{"compound": "SrRuTeO6", "space_group": "P312", "method": "r2SCAN meta-GGA", "formation energy [eV/atom]": -1.71}
{"compound": "Mo₃Se₂S₂", "space_group": "No. 12", "method": "r2SCAN meta-GGA", "formation energy [eV/atom]": -0.60}
{"compound": "Au₂AgSb", "space_group": "No. 123", "method": "DFT-LDA", "formation energy [eV/atom]": 0.05}
{"compound": "Nb₃MoN₃", "space_group": "No. 71", "method": "DFT (PBEsol)", "formation energy [eV/atom]": -1.06}